DFT results

VMnNi2Sb2 (space group P-4m2), transition: Curie by PBE linear response, Monte Carlo => TC from linear-response Jij 627 K
FeAuF6 (space group I4/m) by r²SCAN linear response, Monte Carlo => TC from linear-response Jij 760 K
spinel MnFe2O4, transition: Curie by PBE+U linear response, Monte Carlo => TC from linear-response Jij 452 K [lab value: Curie temperature = 573 K (spinel, about 20% inverse)]
CoRh2Zn (space group P4/mmm), transition: Curie by PBE linear response, Monte Carlo => TC from linear-response Jij 471 K
Mn2ZnGa (space group P4/mmm), transition: Curie by PBE linear response, Monte Carlo => TC from linear-response Jij 384 K
AgMnTe2 (space group I-42d), transition: Curie by r²SCAN linear response, Monte Carlo => TC from linear-response Jij 517 K
MnNi2Zn2 (space group P4/m), transition: Curie by r²SCAN linear response, Monte Carlo => TC from linear-response Jij 519 K
Ac2MnFeO6 (space group P-1), transition: Curie by PBE+U linear response, Monte Carlo => TC from linear-response Jij 420 K